First-principles data

tetragonal O4Rb3Tc (I-42m), +2% strain applied along the [100] axis by RS-DDH => calculated Eg^dir 3.740 eV
Cu2HPSe4 (P1), on the lattice of Cu2HPS4 by HSE06 hybrid DFT => calculated Eg^dir 1.750 eV